When a neutral barium monovacancy in Ba2CaBiO6 (R-3) (30-atom supercell, elemental reference states) is calculated with rev-vdW-DF2 (remark: doubtful: it includes the strain energy of another functional's geometry), the E_f is 9.9 eV.
When gold incorporated on the palladium sublattice in BaPd2Cu3 (P6/mmm) (site fraction 1/12) is calculated with MS1 (remark: doubtful: it includes the strain energy of another functional's geometry), the energy of substitution is -0.2 eV.
We ran GGA-PBEsol on CoCrP2(010) (Pmc2_1) (11.5 Å thick film) and found that its specific surface energy is 2.6 J/m2.
We ran LDA on BaS3 (Aea2) and found that its ΔEf is -1.2 eV per atom.
When Se substituting for Al in ZnAl2O4 spinel (Fd-3m) (1 in 16) is calculated with M05-2X (remark: doubtful: the run may have ended in a false, metastable or unconverged electronic or spin state), the computed largest eigenvalue gap in the neighborhood of the Fermi level is 3.339 eV and the computed ε(lowest unoccupied) − ε(highest occupied) is 0.000 eV.
We ran HSE on a neutral tantalum monovacancy in ScTaAl4 (F-43m) (24-atom supercell, elemental reference states) (remark: doubtful: it includes the strain energy of another functional's geometry) and found that its E_f is 1.8 eV.
When In substituting for V in zircon-type LuVO4 (I41/amd) (1 in 6) is calculated with r²SCAN, the net spin magnetisation per cell is 2 μ_B and the largest local magnetic moment (spin contribution) is 0.381 μ_B.
We ran rev-vdW-DF2 on HfRhAl(001) (Pnma) (11.2 Å thick film) (remark: doubtful: it includes the strain energy of another functional's geometry) and found that its specific surface energy is 2.1 J/m2.
We ran HSE06+D3 on ordered Sr0.5Ca0.5I2 (P2/m) and found that its computed lowest direct band-gap energy E_dir is 4.722 eV and its orientationally averaged effective hole mass (harmonic average) is 0.874 m_e.
When a neutral Ti vacancy in MgTi2C (P63/mmc) (32-atom cell) is calculated with GGA-PBEsol, the density of electronic states g(E) within roughly 0.4 eV on either side of the Fermi level is 0.774 states/eV per atom.
When selenium incorporated on the boron sublattice in W2FeB2 (P4/mbm) (site fraction 1/12) is calculated with r²SCAN, the energy of substitution is 5.4 eV.
When Ni3CuAl6 (P3m1) is calculated with HSE, the elastic stiffness coefficient c33 is 279.9 GPa, the elastic stiffness coefficient c44 is 95.86 GPa and the Poisson's ratio (Voigt–Reuss–Hill average) is 0.220.
When Co3NiS8 (C2/m) is calculated with HSE (remark: doubtful: it includes the strain energy of another functional's geometry), the ΔEf is -0.3 eV per atom.
When SrCoSeO6(11-20) (P312) (9.7 Å thick film) is calculated with r²SCAN+rVV10, the EA is 6.2 eV.
When a (100)-oriented film of Fe3Pt (thickness ~7 Å, Mo replacing the outermost Fe atoms) is calculated with r²SCAN (remark: doubtful), the magnetic moment is 1.0 μB/atom.
When Ta5Pd(010) (Cmmm) (20.2 Å thick film) is calculated with r²SCAN, the E_vac − EF is 4.7 eV.
We ran PET-OMAD-S (machine-learned potential) on LiCuAg2Cl4 (I-42m) and found that its average volume per atom is 22 Å³/atom.
We ran HSE on KMg2Cd2As3 (R-3m) and found that its ΔEf is -0.6 eV per atom.
We ran GGA-PBEsol on the (100) surface of CoPS (Pmn21) (13.4 Å film) and found that its specific surface energy is 1.8 J/m2.
When ordered Hf0.5Ti0.5SiO4 (Immm) is calculated with r²SCAN+rVV10 (remark: doubtful: it includes the strain energy of another functional's geometry), the ΔEf is -3.2 eV per atom.
When a neutral S vacancy (4-fold site) in Fe2TlS3 (Cmcm) (24-atom cell) is calculated with WC (remark: doubtful: the cells may be in different spin or electronic states, so their differences needn't come from the stated change), the net spin magnetisation per cell is 18.09 μ_B.
We ran SevenNet-l3i5 (machine-learned potential) on Sn2OFBr(110) (Cmme) (5.1 Å thick film) and found that its specific surface energy is 0.1 J/m2.
We ran vdW-DF-C09 on ScNi2Ge2(100) (I4/mmm) (5.8 Å thick film) and found that its E_vac − EF is 4.2 eV.
We ran r²SCAN+rVV10 on Co2PtAl4 (C2/m) and found that its average volume per atom is 13 Å³/atom.